Formula & Space group & System & Method & Result \\
\hline
scheelite-type barium tungsten oxide & I4$_1$/a & (0 0 1) face & RPBE & DFT (RPBE) adsorption energy for H* 1.61 eV \\
Mn$_3$O$_8$Zn$_2$ & P4$_3$32 & (1 1 0) face, slab: large & RPBE & DFT (RPBE) adsorption energy for H* -0.69 eV \\
BaO$_6$Ru$_2$ & P$\bar{3}$1m & (10$\bar{1}$1) face & RPBE & DFT (RPBE) adsorption energy for H* -0.589 eV \\
RuIr3 & I4/mmm & (112) surface & RPBE & DFT (RPBE) adsorption energy for H* -0.36 eV; RPBE E$_{ad}$(OH) 0.49 eV; H adsorption energy minus OH adsorption energy (RPBE) -0.85 eV \\